Simulation summary

Crystal & Space group & Case & Method & Result \\
\hline
Zn$_7$S$_5$Se$_2$ & Imm2, no. 44 & neutral S vacancy defect (v$_\text{S}$) (site 1 of 3), 28-atom supercell & hybrid DFT (HSE06) & average nearest-neighbor outward relaxation at the defect site -0.232 Å; max. displacement of host atoms 0.530 Å \\
Y$_2$Pt$_3$AlGe$_4$ & P$\bar{4}$m2, no. 115 & Pb at the Ge position (Pb$_\text{Ge}$) (site 3 of 3), on 1 of 16 sublattice sites & AM05 & electronic density of states near the Fermi level (within about 0.4 eV) 0.306 states/eV per atom \\
Mg$_4$NiCu & P4/mcc, no. 124 & (101) slab, film 6.0 angstroms in thickness & DFT-PBEsol & surface energy per unit area 1.1 J m⁻² \\
Mg$_3$HfZr$_2$N$_6$ & C2/m, no. 12 & - & DFT (r2SCAN) & m$_h$* (harmonic average over directions) 0.498 mₑ; Hill shear modulus 138.4 GPa; Hill-averaged Young's modulus 335.8 GPa; mixing enthalpy with respect to R$\bar{3}$m MgHfN$_2$ and R$\bar{3}$m MgZrN$_2$ 1.243 meV atom⁻¹; Poisson's ratio (Voigt–Reuss–Hill average) 0.213; speed of sound (longitudinal, polycrystalline) 7.748 km/s \\